{"compound": "aqueous OH⁻ cleaving the Si-Si bond of SiH(OH)-SiH2 in the ring SiH(OH)(SiH2)5 (amorphous Si, cluster model)", "system": "associative pathway, 3 additional explicit waters, etchant concentration 1 mol/L", "method": "B3LYP-D4/C-PCM", "remark": "this method missed its lab check", "Gibbs free energy rise ΔG (25 °C, between the two barrier-defining points of ωB97M-V) [kJ/mol]": 66.0}
{"compound": "aqueous-phase scission of the tantalum–oxygen bond in TaO(OH)2-OTaO(OH)2 (a molecular model for Ta2O5) by the OH⁻ ion", "system": "hydrolysis in 1 M etchant with 3 extra explicit solvent waters", "method": "B3LYP-D4/C-PCM", "remark": "this method missed its lab check; the metal has fewer neighbors than in many solids, so may react far more easily than its film; the metal may hold too few waters; ωB97M-V's barriers on metals are below measured ones; forms with a further bridge, which can be much lower, were left out", "Gibbs free energy rise ΔG (25 °C, between the two barrier-defining points of ωB97M-V) [kJ/mol]": 51.8}
{"compound": "aqueous etching reaction in which HF acts with HCl to split the Si–N bond of SiH(OH)2-NHSiH3 (a model cluster for Si3N4)", "system": "1 M pre-complexed etchant, +3 explicit H2O, associative route", "method": "B3LYP-D4/C-PCM", "remark": "this method missed its lab check; ωB97M-V's Si-N barriers are far below those from measured etch rates", "Gibbs free energy rise ΔG (25 °C, between the two barrier-defining points of ωB97M-V) [kJ/mol]": 24.6}
{"compound": "wet-etch step in which HF in water breaks the In-N bond of the InN cluster model InF2(H2O)-NHIn(OH)2(H2O)", "system": "pathway with the entering group first bound to the metal, at 1 M etchant with 3 more explicit waters", "method": "B3LYP-D4/C-PCM", "remark": "this method missed its lab check; the metal has fewer neighbors than in many solids, so may react far more easily than its film; the metal may hold too few waters; ωB97M-V's barriers on metals are below measured ones; forms with a further bridge, which can be much lower, were left out", "Gibbs free energy rise ΔG (25 °C, between the two barrier-defining points of ωB97M-V) [kJ/mol]": 75.0}
{"compound": "wet-etch step in which H3PO4 in water breaks the Ge-O bond of the GeO2 cluster model Ge(OGeH3)2(OH)-OGeH3", "system": "associative pathway, 3 additional explicit waters, etchant concentration 1 mol/L", "method": "B3LYP-D4/C-PCM", "remark": "this method missed its lab check", "Gibbs free energy rise ΔG (25 °C, between the two barrier-defining points of ωB97M-V) [kJ/mol]": 20.7}
{"compound": "the aqueous cleavage of the Ti-N bond of TiF3-NH2 (a cluster model of the oxidised surface of a nitride of Ti) by F⁻", "system": "3 further explicit waters, etchant at 1 mol/L, a path on which the metal first binds the new group", "method": "B3LYP-D4/C-PCM", "remark": "this method missed its lab check; the metal has fewer neighbors than in many solids, so may react far more easily than its film; the metal may hold too few waters; ωB97M-V's barriers on metals are below measured ones", "Gibbs free energy rise ΔG (25 °C, between the two barrier-defining points of ωB97M-V) [kJ/mol]": 41.0}
{"compound": "oxidation of the Si–Ge bond in the SiGe cluster model SiH2(GeH3)-GeH3 by HO2⁻ in water", "system": "1 mol L⁻¹ etchant, stepwise oxidation mechanism, no extra explicit waters", "method": "B3LYP-D4/C-PCM", "remark": "this method missed its lab check; another path, with a much lower barrier, may be taken instead; with so few waters the barrier may be far off; ωB97M-V's barriers for Ge and SiGe are far above those from measured etch rates", "Gibbs free energy rise ΔG (25 °C, between the two barrier-defining points of ωB97M-V) [kJ/mol]": 16.7}
{"compound": "H3O⁺-assisted cleavage of the Mo–N bond in MoO2(OH)-NHMoO2OH (a model cluster for the oxidized molybdenum nitride surface) by HF in water", "system": "3 additional explicit water molecules, 1 M preassociated etchant, incoming ligand binds to the metal first", "method": "B3LYP-D4/C-PCM", "remark": "this method missed its lab check; the metal has fewer neighbors than in many solids, so may react far more easily than its film; the metal may hold too few waters; ωB97M-V's barriers on metals are below measured ones; forms with a further bridge, which can be much lower, were left out", "Gibbs free energy rise ΔG (25 °C, between the two barrier-defining points of ωB97M-V) [kJ/mol]": 26.4}
{"compound": "wet-etch step in which HCl in water breaks the Al-As bond of the AlAs cluster model Al(OH)2(H2O)-AsH2", "system": "3 additional explicit water molecules, 1 M preassociated etchant, direct pathway without adduct formation", "method": "B3LYP-D4/C-PCM", "remark": "this method missed its lab check; the metal has fewer neighbors than in many solids, so may react far more easily than its film; the metal may hold too few waters; ωB97M-V's barriers on metals are below measured ones", "Gibbs free energy rise ΔG (25 °C, between the two barrier-defining points of ωB97M-V) [kJ/mol]": 46.4}
{"compound": "wet-etch reaction in which aqueous NH2O⁻ breaks the Ge-Ge bond of germanium modeled as a Ge(GeH3)2(OH)-GeH3 cluster", "system": "associative pathway, 3 additional explicit waters, etchant concentration 1 mol/L", "method": "B3LYP-D4/C-PCM", "remark": "this method missed its lab check; ωB97M-V's barriers for Ge and SiGe are far above those from measured etch rates", "Gibbs free energy rise ΔG (25 °C, between the two barrier-defining points of ωB97M-V) [kJ/mol]": 84.1}
{"compound": "Zr-N scission by HF at an oxidized Zr nitride surface (aqueous, cluster model ZrF3-NH2)", "system": "pathway with the entering group first bound to the metal, at 1 M etchant with 3 more explicit waters", "method": "B3LYP-D4/C-PCM", "remark": "this method missed its lab check; the metal has fewer neighbors than in many solids, so may react far more easily than its film; the metal may hold too few waters; ωB97M-V's barriers on metals are below measured ones", "Gibbs free energy rise ΔG (25 °C, between the two barrier-defining points of ωB97M-V) [kJ/mol]": 46.2}
{"compound": "the aqueous oxidation of the Si-H bond of Si-H on the dimer of a nine-atom cage cut from Si(100) and capped with H (a cluster model of silicon) by ClO⁻", "system": "3 further explicit waters, etchant at 1 mol/L, multistep oxidation", "method": "B3LYP-D4/C-PCM", "remark": "this method missed its lab check; only the oxidant's O transfer was searched, and its Cl transfer may be much faster", "Gibbs free energy rise ΔG (25 °C, between the two barrier-defining points of ωB97M-V) [kJ/mol]": 74.1}
{"compound": "SiH(GeH3)2-H cluster modelling SiGe, with its Si-H bond oxidized by H2O2 + F⁻ in aqueous solution", "system": "3 additional explicit water molecules, 1 M preassociated etchant, stepwise oxidation", "method": "B3LYP-D4/C-PCM", "remark": "this method missed its lab check", "Gibbs free energy rise ΔG (25 °C, between the two barrier-defining points of ωB97M-V) [kJ/mol]": 118.7}
{"compound": "Si nitride Si-N bond cleavage by HF2⁻ (Si(NHSiH3)(OH)2-NHSiH3 cluster, aqueous phase)", "system": "associative pathway, 3 additional explicit waters, etchant concentration 1 mol/L", "method": "B3LYP-D4/C-PCM", "remark": "this method missed its lab check; ωB97M-V's Si-N barriers are far below those from measured etch rates", "Gibbs free energy rise ΔG (25 °C, between the two barrier-defining points of ωB97M-V) [kJ/mol]": 68.0}
{"compound": "Si–O bond of Si(OH)–O at one vertex of a Si4O6 cage (other vertices H), a cluster model of SiO2, cleaved by H3PO4 in water", "system": "associative pathway, 3 additional explicit waters, etchant concentration 1 mol/L", "method": "B3LYP-D4/C-PCM", "remark": "this method missed its lab check", "Gibbs free energy rise ΔG (25 °C, between the two barrier-defining points of ωB97M-V) [kJ/mol]": 31.4}
{"compound": "aqueous-phase hydrolysis of the Si-O linkage by H3O⁺ in the Si(OSiH3)F2-OSiH3 cluster representing SiO2", "system": "associative pathway, 2 additional explicit waters, etchant concentration 1 mol/L", "method": "B3LYP-D4/C-PCM", "remark": "this method missed its lab check; a lower path may exist; probably too high, as the hydronium must stay beside the bond", "Gibbs free energy rise ΔG (25 °C, between the two barrier-defining points of ωB97M-V) [kJ/mol]": 91.1}
{"compound": "aqueous cleavage of the Si-Si bond of SiF3-SiH2PH2 (a cluster model of phosphorus-doped silicon) by water", "system": "3 additional explicit water molecules, pure water, associative mechanism", "method": "B3LYP-D4/C-PCM", "remark": "this method missed its lab check", "Gibbs free energy rise ΔG (25 °C, between the two barrier-defining points of ωB97M-V) [kJ/mol]": 104.1}
{"compound": "the aqueous cleavage of the B-O bond of B(OH)2-OSi(OH)3 (a cluster model of borosilicate glass) by OH⁻", "system": "no further explicit waters, etchant at 1 mol/L, associative path", "method": "B3LYP-D4/C-PCM", "remark": "this method missed its lab check; with so few waters the barrier may be far off", "Gibbs free energy rise ΔG (25 °C, between the two barrier-defining points of ωB97M-V) [kJ/mol]": 48.5}
{"compound": "aqueous cleavage of the Si-O bond of Si(OH)2-O in the ring Si(OH)2O(SiH2O)4 (a cluster model of SiO2) by HF with H3PO4", "system": "1 M pre-complexed etchant, +3 explicit H2O, associative route", "method": "B3LYP-D4/C-PCM", "remark": "this method missed its lab check", "Gibbs free energy rise ΔG (25 °C, between the two barrier-defining points of ωB97M-V) [kJ/mol]": 47.6}
{"compound": "aqueous cleavage of the Si-O bond of SiF-O at a bridgehead of the cage Si(OSiH2O)3SiH (a cluster model of SiO2) by F⁻", "system": "associative pathway, 3 additional explicit waters, etchant concentration 1 mol/L", "method": "B3LYP-D4/C-PCM", "remark": "this method missed its lab check", "Gibbs free energy rise ΔG (25 °C, between the two barrier-defining points of ωB97M-V) [kJ/mol]": 70.5}
{"compound": "aqueous-phase scission of the silicon–oxygen bond in Si(OSiH3)F2-OSiH3 (a molecular model for SiO2) by the OH⁻ ion", "system": "associative pathway, 4 additional explicit waters, etchant concentration 1 mol/L", "method": "B3LYP-D4/C-PCM", "remark": "this method missed its lab check", "Gibbs free energy rise ΔG (25 °C, between the two barrier-defining points of ωB97M-V) [kJ/mol]": 55.6}
{"compound": "aqueous cleavage of the Si-As bond of SiF3-AsH2 (a cluster model of arsenic-doped silicon) by water", "system": "3 additional explicit water molecules, pure water, associative mechanism", "method": "B3LYP-D4/C-PCM", "remark": "this method missed its lab check", "Gibbs free energy rise ΔG (25 °C, between the two barrier-defining points of ωB97M-V) [kJ/mol]": 53.3}
{"compound": "the aqueous cleavage of the Si-N bond of SiF3-NHSi(CH3)3 (a cluster model of SiCN) by OH⁻", "system": "3 further explicit waters, etchant at 1 mol/L, associative path", "method": "B3LYP-D4/C-PCM", "remark": "this method missed its lab check; another path, with a much lower barrier, may be taken instead; ωB97M-V's Si-N barriers are far below those from measured etch rates", "Gibbs free energy rise ΔG (25 °C, between the two barrier-defining points of ωB97M-V) [kJ/mol]": 41.3}
{"compound": "aqueous-phase hydrolysis of the Ti-O linkage by H3O⁺ in the Ti(OH)3-OTi(OH)3 cluster representing TiO2", "system": "hydrolysis in 1 M etchant with 6 extra explicit solvent waters", "method": "B3LYP-D4/C-PCM", "remark": "this method missed its lab check; the metal has fewer neighbors than in many solids, so may react far more easily than its film; the metal may hold too few waters; ωB97M-V's barriers on metals are below measured ones; forms with a further bridge, which can be much lower, were left out", "Gibbs free energy rise ΔG (25 °C, between the two barrier-defining points of ωB97M-V) [kJ/mol]": 33.0}